Compound	Symmetry	Theory	Remark	Result
BiLu<sub>3</sub>S<sub>6</sub>	C2/m, monoclinic	hybrid DFT (HSE06)	-	computed band gap E<sub>g</sub> 2.5 eV
Y11GaW12O48	P1	r²SCAN+U	the magnetic order is undecided	magnetic moment per atom 0.2 μB/atom